Calculated properties

Within DFT (r2SCAN), Hf substituting for Y in YNbO4 (space group P21) (1 in 4) is found to have a total spin magnetic moment of the cell of 1 μ_B and a maximum local spin moment of 0.240 μ_B.

A Se substitutional on Br (site 2 of 2) in Li₃Cl₂Br (space group P3m1, No. 156) (1/8 substitution) was studied in PET-OMat-S+D3(BJ) (machine-learned potential), where its energy of substitution equals 2.98 eV.

ordered Sn₀.₅Si₀.₅O₂ (space group Pc, No. 7) was studied in DFT (r2SCAN), where its unit-cell parameter a equals 5.261 Å and its unit-cell parameter b equals 7.658 Å.

Mn substituting for V in AlB2-type VB2 (space group P6/mmm) (1 in 8) was studied in DFT (LDA), where its density of electronic states g(E) within roughly 0.4 eV on either side of the Fermi level equals 0.459 states/eV per atom, its DOS spin polarization near EF equals 7.22 %, its total spin magnetic moment of the cell equals 1.487 μ_B and its maximum local spin moment equals 1.471 μ_B.

YLu₃Ni₄Sb₄ (space group P4̄3m, No. 215) was studied in DFT (PBEsol), where its formation energy per atom equals -0.91 eV/atom.

Within optB88-vdW, a sheet of Nb2CS2 (space group R-3m) (3 layers) is found to have a density of electronic states g(E) within roughly 0.2 eV on either side of the Fermi level of 0.327 states/eV per atom.

A thin film exposing the (001) face of MgS (≈10 Å thick, Mg → Cd substitution at the outermost Mg sites) was studied in DFT (PBEsol), where its E_vac − E_CBM equals 4.56 eV.

VS₂ (space group P3̄m1, No. 164) was studied in r2SCAN+rVV10, where its formation energy per atom equals -1.09 eV/atom.

In experiments on bulk ZnSe (wurtzite, P63mc), the band gap is 2.83 eV (300 K). The (101̄0) face of hexagonal ZnSe (13.8 Å slab) was studied in HSEsol, where its theoretical band gap equals 2.68 eV.

Si₃Ge₂Sn (space group P3m1, No. 156) was studied in DFT (PBE), where its formation energy per atom equals 0.10 eV/atom.

The (100) face of orthorhombic NiGe (5.3 Å slab) was studied in DFT (PBE), where its density of electronic states g(E) within roughly 0.2 eV on either side of the Fermi level equals 0.522 states/eV per atom.

The (111) surface of L12 TiZn3 (space group Pm-3m) (11.1 Å film) was studied in DFT (PBEsol), where its density of electronic states g(E) within roughly 0.2 eV on either side of the Fermi level equals 0.822 states/eV per atom.

Within PBE+D4, a free-standing 2D crystal of BP is found to have an E_vac − E_CBM of 4.42 eV.

Within PBE+D3, a free-standing 2D crystal of LaOBiS₂ (space group P4/nmm, No. 129) (1 layer thick) is found to have an energy of cleavage of 0.75 J m-2.

The (110) surface of rock-salt CaTe (space group Fm-3m) (20.0 Å film) was studied in DFT (r2SCAN), where its ionisation energy equals 4.48 eV.

Within DFT (PBE), a neutral Nb-on-Mo antisite (site 2 of 3) in NbMo3S7Se (space group P3m1) (36-atom cell) (remark: doubtful) is found to have a density of electronic states g(E) within roughly 0.4 eV on either side of the Fermi level of 0.282 states/eV per atom.

The (100) face of ordered PbSe₀.₇₅Te₀.₂₅ (space group C2/m, No. 12) (21.4 Å slab) was studied in DFT (r2SCAN) (remark: doubtful: it includes the strain energy of another functional's geometry), where its γ_surf equals 0.46 J m-2.

F substituting for C in TiTaCN (space group R3m) (1 in 7) was studied in DFT (PBEsol), where its density of electronic states g(E) within roughly 0.4 eV on either side of the Fermi level equals 0.359 states/eV per atom.

The (001) face of ReCoSi₂ (space group P2₁, No. 4) (4.7 Å slab) was studied in DFT (PBEsol), where its γ_surf equals 2.79 J m-2.

A free-standing 2D crystal of Sn₂GeSe₆ (space group C2/m, No. 12) (1 layer thick) was studied in hybrid DFT (HSE06), where its E_vac − E_CBM equals 5.33 eV.

Ge substituting for Ga in In3GaAs2Sb2 (space group P3m1) (1 in 4) was studied in DFT (PBEsol) (remark: doubtful), where its total spin magnetic moment of the cell equals 0.218 μ_B and its maximum local spin moment equals 0.033 μ_B.

Within DFT (PBEsol), the (112̄0) face of NiTeSe (space group P3m1, No. 156) (7.4 Å slab) is found to have an electron work function of 4.81 eV.

Within DFT (PBE), the (100) face of TiCu (space group Pnma, No. 62) (10.4 Å slab) is found to have a γ_surf of 1.71 J m-2.

The (112̄0) face of Ga₂AlAs₃ (space group P3m1, No. 156) (10.2 Å slab) was studied in DFT (PBE), where its γ_surf equals 0.62 J m-2.

The (112̄0) face of Cd₂ZnS₃ (space group P3m1, No. 156) (6.1 Å slab) was studied in GLLB-SC, where its theoretical band gap equals 3.50 eV.

Within DFT (PBEsol), the (110) face of Co₃Al₄ (space group C2/m, No. 12) (10.9 Å slab) is found to have an electron work function of 4.45 eV.

Li₃Ga₂AlO₆ (space group C2/m, No. 12) was studied in DFT (PBEsol), where its theoretical band gap equals 4.46 eV.

Within DFT (PBEsol), the (001) face of Mg₃Ru₂ (space group P4₁32, No. 213) (6.9 Å slab) is found to have a density of electronic states g(E) within roughly 0.2 eV on either side of the Fermi level of 0.503 states/eV per atom.

Cd substituting for Mg in Mg2Ag (space group I4/mmm) (1 in 18) was studied in DFT (PBEsol) (remark: doubtful), where its density of electronic states g(E) within roughly 0.4 eV on either side of the Fermi level equals 0.221 states/eV per atom.

In experiments on Si3N4 (amorphous), the band gap is 5.0 eV (298 K). Within DFT (LDA), willemite-II Si₃N₄ is found to have a theoretical largest gap near EF of 3.955 eV and a theoretical gap between the highest occupied and lowest unoccupied levels of 3.955 eV.

Within DFT (r2SCAN), a Ge substitutional on Ga in zinc-blende GaAs (doped with 3.7% germanium) is found to have a unit-cell parameter a of 5.684 Å, an average of the 4 shortest interatomic distances from the doping site of 2.492 Å and an atomic volume change ΔΩ/Ω0 of 0.796 %.

The (112̄0) face of ordered In₀.₄Ga₀.₄Al₀.₂P (space group R3m, No. 160) (4.0 Å slab) was studied in DFT (LDA), where its ionisation energy equals 5.62 eV.